Simulation summary

* removal of one oxygen atom from an isolated MoOCl₃ molecule to leave MoCl₃: PBE0-D3(BJ)//ωB97X-D3(BJ) (remark: not checked against measurements) bond dissociation energy at 0 K 5.83 eV
* In(H₃SiO₄)₂(H₂O)₄⁺ (aq), octahedral, singlet, ligand bound by 2 O, protonated at O ×6; ligand, in any protonation state: silicate: ωB97M-V/SMD//B3LYP-D4 with no outer waters HOMO energy -11.082 eV, LUMO energy (may be a diffuse state) 0.101 eV, continuum solvation energy -453.5 kJ/mol, dipole moment (about the center of mass) 20.44 D
* hydroxyl-covered monoclinic HfO₂(1̄11) with OH densities of 2.3 nm⁻² (terminal) and 2.3 nm⁻² (bridging), C atom (bonded to 2 H and 2 C; one of 2 alike) of intact adsorbed butanal, coverage 0.76 per nm²: r²SCAN ΔSCF on r²SCAN+rVV10 geometries (remark: its lab check passed, but had no case like this; a bond of the surface opens) core-level C 1s binding energy (from the vacuum level of the adsorbate-free surface, calibrated to one measured line) 289.69 eV
* the gas-phase dissociative ionization e⁻ + SiFCl2I → SiFCl2⁺ + I + 2 e⁻: CCSD(T)//ωB97X-D3(BJ) (remark: not checked against measurements) thermochemical threshold energy at 0 K 11.29 eV
* CHCHCCHO(ads) → CHCHCCO(ads) + H(ads) on the Ru(101̄5) surface: optB88-vdW//rev-vdW-DF2 (remark: not checked against measurements) reaction energy (each species adsorbed separately) 0.02 eV
* cubic tantalum (Ta) (Im3̄m, #229), Cl–vacancy complex, vacancies in equilibrium, under 1 bar of Cl2, if no compound forms: r²SCAN+rVV10 on rescaled r²SCAN geometries (remark: not checked against measurements) log10 of the solubility in Cl atoms per host atom (100 °C) -22.2, log10 of the solubility in Cl atoms per host atom (400 °C) -13.9, log10 of the solubility in Cl atoms per host atom (800 °C) -10.0
* α-cristobalite SiO2(101) with 4.9 F per nm², etch step (*O)SiF3 + CF2(g) → SiF3-CF2-*O (CF2 inserting into the Si-O back bond; once the site has reacted with 2 HF), 1.63 nm² cell: r²SCAN+rVV10 change in the cell's outward dipole (with the products adsorbed, from the surface before the step) 0.08 e Å
* zinc blende cadmium sulphide, Tiᵢ center, in the growth that favours it most, with chemical potentials relative to the elements of -1.74 eV for Ti: r²SCAN with HSE06 band edges (remark: a lower state may be missing; an unsure finite-size correction; not checked against measurements) formation energy with Fermi level at valence band top (charge +4) -2.41 eV, formation energy with Fermi level at valence band top (charge +3) -1.85 eV, formation energy with Fermi level in mid gap 1.31 eV
* Ag at the coincidence interface of Cu(111) with β-Si3N4(0001), one solute atom per 0.50 nm², matched at 9:1 surface cells, rotated by 0°, Si3N4 strained by -0.3% and -0.3%: RPBE (remark: the same calculation in r2SCAN missed its lab check; an idealized interface, with no sites tried inside the Si3N4; the conductor would break within itself first; the fracture surfaces are metastable) Rice-Wang change in the work of separation per solute atom (negative if embrittling) (solute on the Cu fracture surface) -0.41 eV
* hydroxylated α-Al₂O₃(0001) surface (15.3 bridging OH nm⁻²), reaction O-SiMe3* + AlMe3 → O-AlMe2* + SiMe4 (inhibitor's displacement; following O-H* + SiMe3(NMe2) → O-SiMe3* + HNMe2; the grafted Si is bonded to one O of the surface), 1.37 nm² cell: HSE06-D3(BJ)//r²SCAN+rVV10 (remark: not checked against measurements) adsorption energy before reaction (negative if bound) -0.73 eV, reaction energy (from the separated reactants to the separated products, at the best site found) -1.41 eV
* OH-terminated amorphous Ta₂O₅ (4.7 OH nm⁻²), tricarbonyl(trimethylenemethane)ruthenium adsorbed on a full inhibitor layer of (dimethylamino)trimethylsilane (bound by SiMe3(NMe2) + H* → SiC3H9* + C2H7N; 3.9 per nm²), less one molecule per cell,, 1.27 nm² cell: r²SCAN+rVV10 (remark: not checked against measurements; one patch of a glass that a learned potential made; the slab has a lower form) molecular adsorption energy (negative if bound) -0.48 eV
* gaseous SnH3(SiMe3), name: trihydrido(trimethylsilyl)tin: binary-encounter-Bethe (BEB) theory on Hartree-Fock orbitals with an ωB97M-V threshold (remark: not checked against measurements) total electron-impact ionization cross section at 10 eV 0.204 Å², total electron-impact ionization cross section at 12 eV 0.764 Å², total electron-impact ionization cross section at 15 eV 2.71 Å², total electron-impact ionization cross section at 20 eV 6.96 Å², total electron-impact ionization cross section at 30 eV 12.7 Å², total electron-impact ionization cross section at 50 eV 16.6 Å²
* two-atom system of uncharged Ca and Ge in free space, lowest electronic state found, relative to the separate atoms: scalar-relativistic PBE0 (remark: not checked against measurements) interaction energy (0.5 Å apart) 1178.3 eV, interaction energy (0.6 Å apart) 638.6 eV, interaction energy (0.7 Å apart) 379.6 eV, interaction energy (0.8 Å apart) 242.3 eV, interaction energy (0.9 Å apart) 160.5 eV, interaction energy (1 Å apart) 106.0 eV
* the reaction MoO2F2* + BH2* → MoO2F* + BH2F* on Mo(110): optB88-vdW//rev-vdW-DF2 (remark: this method puts whole depositions too far uphill) reaction energy (each species adsorbed separately) 0.03 eV
* gaseous GaH3(NMe3), name: trihydrido(trimethylamine)gallium: ωB97X-D3(BJ) Hirshfeld charge on the Ga atom 0.19 e, Hirshfeld charge on each lone H on the central Ga -0.16 e, Hirshfeld charge on the trimethylamine ligand 0.30 e
* gallium nitride (GaN), Hᵢ center, with the pure elements as reservoirs: HSE (remark: not checked against measurements) formation energy with Fermi level in mid gap 0.97 eV, most stable charge with Fermi level in mid gap 1 e, formation energy with Fermi level at valence band top (charge +1) -0.64 eV, formation energy with Fermi level at valence band top (charge -1) 5.03 eV
* Ni3S2 (R32), r2SCAN structure: HSE06 + Boltzmann transport with a constant mean free path (remark: the same calculation in r2SCAN missed its lab check) ordinary weak-field Hall coefficient at 295 K (negative if electron-like) (field along a) -1.24 ×10⁻¹⁰ m³/C, ordinary weak-field Hall coefficient at 295 K (negative if electron-like) (field along c) -1.44 ×10⁻¹⁰ m³/C, ordinary weak-field Hall coefficient at 295 K (negative if electron-like) (averaged over directions) -1.30 ×10⁻¹⁰ m³/C
* SiGe (F-43m) with B on 0.926% of the Si sites (2.2×10²⁰ cm⁻³), ordered alloy, periodic array of neutral dopants, at the undoped r2SCAN lattice, no spin-orbit coupling: r²SCAN (remark: not checked against measurements) calculated band gap of the undoped host 0.774 eV
* the gas-phase reaction PH2Et → PH2 + Et: a collision-limit estimate on ωB97M(2)//PBE0-D3(BJ) (remark: not checked against measurements) log10 of an upper bound on the high-pressure rate constant in s⁻¹ (200 °C) -13.5, log10 of an upper bound on the high-pressure rate constant in s⁻¹ (300 °C) -7.8, log10 of an upper bound on the high-pressure rate constant in s⁻¹ (400 °C) -3.8
* orthorhombic BaZn₅ (Cmcm, #63), r2SCAN structure, axes c < b < a: LAK + Boltzmann transport with a constant mean free path (remark: the same calculation in r2SCAN missed its lab check) ordinary weak-field Hall coefficient at 295 K (negative if electron-like) (field along a) 6.29 ×10⁻¹⁰ m³/C, ordinary weak-field Hall coefficient at 295 K (negative if electron-like) (field along b) 5.42 ×10⁻¹⁰ m³/C, ordinary weak-field Hall coefficient at 295 K (negative if electron-like) (field along c) -0.959 ×10⁻¹⁰ m³/C, ordinary weak-field Hall coefficient at 295 K (negative if electron-like) (averaged over directions) 3.58 ×10⁻¹⁰ m³/C
* zinc blende Si₀.₅Ge₀.₅, V_Si-B_Ge, an ordered alloy, in its lowest form at each charge: HSE (remark: not checked against measurements) relaxation volume (charge +1, Fermi level at the valence band top) -18.6 Å³, relaxation volume (charge +1, Fermi level at the conduction band bottom) -21.4 Å³, slope of the formation energy with tensile biaxial strain in the (001) plane (charge +1, Fermi level at the valence band top) 127 meV/%, slope of the formation energy with tensile strain under uniaxial stress along [110] (charge +1, Fermi level at the valence band top, minimum over orientations) 10 meV/%, slope of the formation energy with tensile strain under uniaxial stress along [110] (charge +1, Fermi level at the valence band top, maximum over orientations) 112 meV/%
* Zn/O co-substituted wurtzite GaN (8.33% of cation sites Zn, 8.33% of anion sites O), stress-free, one quasi-random Ga44Zn4N44O4 cell, single domain: HSE (remark: not checked against measurements) elastic constant C11 347 GPa, elastic constant C12 131 GPa, elastic constant C13 97 GPa, elastic constant C33 380 GPa, elastic constant C44 93 GPa
* bare W(110) surface versus a methylated amorphous SiO₂ surface used to model SiOCH, with 2.8 Si-CH₃ and 1.4 OH per nm², initial uptake of pentakis(dimethylamido)tantalum after the inhibitor acetylacetone (enol) (100 Pa; a layer with a one-molecule gap in each cell wherever it stays), precursor at 10 Pa: transition-state theory on r²SCAN+rVV10 (no better than guessing on published processes) (remark: this method missed its lab check on sticking probabilities; first steps on ideal surfaces, not a film's selectivity; one patch of a glass that a learned potential made; the slab may have a lower form; this approach missed its lab check on selectivity; uptake on W(110) is rough) log10 of the uptake rate on W(110) over that on SiOCH (150 °C) -13.5, log10 of the uptake rate on W(110) over that on SiOCH (250 °C) -13.2
* 4H-SiC(0001) surface with one OH group bonded to each topmost Si, reaction O-H* + Ru(EtCp)2 → O-Ru(EtCp)* + EtCpH (Ru(EtCp)2 = bis(ethylcyclopentadienyl)ruthenium), 0.98 nm² cell: optB88-vdW//r²SCAN+rVV10 (remark: not checked against measurements; on the hexagonally stacked one of this polytype's two terraces) reaction energy (from the separated reactants to the separated products) 1.28 eV
* the reaction CH2OH* → CHOH* + H* on Rh(211): RPBE//rev-vdW-DF2 activation barrier from the adsorbed reactant 0.21 eV
* a-GaZnO (Ga:Zn = 1:5), O atom (neighbours Ga at 1.82 Å (which has 4 O), Ga at 1.89 Å (3 O), Zn at 2.22 Å (4 O), Zn at 2.35 Å (4 O); 3.77 Å from the defect) at an O vacancy holding one H (charge 0; as H on metal; the missing O was bonded to 2 Ga and 1 Zn; nearest metals Ga at 1.9 Å, Ga at 2.0 Å, Ga at 2.5 Å, Zn at 2.5 Å and Zn at 3.1 Å): LAK on r²SCAN geometries (remark: not checked against measurements; a learned potential made the glass; this form is never the stable one in HSE06) isotropic ¹⁷O hyperfine coupling -23.3 MHz, principal ¹⁷O hyperfine value (smallest in size) -11.0 MHz, principal ¹⁷O hyperfine value (middle in size) -11.3 MHz, principal ¹⁷O hyperfine value (largest in size) -47.6 MHz
* WC (P-6m2), slip by 1/3[2-1-10] on (01-11): PBEsol on r²SCAN geometries (remark: not checked against measurements) unstable stacking fault energy (also relaxed sideways) 2852 mJ/m²
* zinc oxide (ZnO), Mn_Zn center, in its lowest form at each charge: r²SCAN (remark: not checked against measurements) relaxation volume (charge +1, Fermi level at the valence band top) 2.3 Å³, relaxation volume (charge +1, Fermi level at the conduction band bottom) 4.0 Å³, slope of the formation energy with tensile biaxial strain in the (001) plane (charge +1, Fermi level at the valence band top) -40 meV/%, slope of the formation energy with tensile strain under uniaxial stress along [100] (charge +1, Fermi level at the valence band top, minimum over orientations) -41 meV/%, slope of the formation energy with tensile strain under uniaxial stress along [100] (charge +1, Fermi level at the valence band top, maximum over orientations) 5 meV/%
* gas-phase reaction Zn(iPr-amd)2 → Zn(iPr-amd) + iPr-amd, iPr-amd: N,N'-diisopropylacetamidinato: PBE0-D3(BJ) (remark: not checked against measurements) bond dissociation enthalpy at 298 K 364.0 kJ/mol, reaction entropy at 298 K and 1 bar 216 J/(mol K)
* otherwise H-terminated Si(001)-(2×1), reaction SiH3* → SiH* + H2(g) (elimination from an adsorbed fragment; the group's H leaves with one of its own H atoms) at the two atoms of one dimer (Si-SiH3 and Si-H), 2.36 nm² cell: HSE06-D3(BJ)//r²SCAN+rVV10 (remark: not checked against measurements) activation barrier 2.08 eV, reverse barrier (from the adsorbed products) 0.08 eV, overall barrier (largest rise from any state to a later one, desorption included) 2.16 eV
* a-InGaZnO₄ (low density, 5.53 g/cc), In atom (bonded to 4 O; to 5 O without the defect; 2.79 Å from the defect) at an O vacancy holding two H (charge 0; as two H on metals; the missing O was bonded to 3 In and 1 Ga; nearest metals Ga at 1.9 Å, In at 2.3 Å, In at 2.4 Å, In at 2.8 Å and In at 3.6 Å): HSE06 on r²SCAN geometries (remark: such values missed their lab check, which had only other elements; a learned potential made the glass; includes a lasting rearrangement of the glass) quadrupole coupling C_Q of ¹¹⁵In -231 MHz
* an extra Mg atom in organosilicate glass (SiCOH) with two methyl groups to three Si, charge +2, mean over cells: PBEsol on r²SCAN geometries (remark: not checked against measurements; the glass is a bond-switching model; a saddle is unconfirmed) barrier to migrate 10 Å from its lowest site 1.98 eV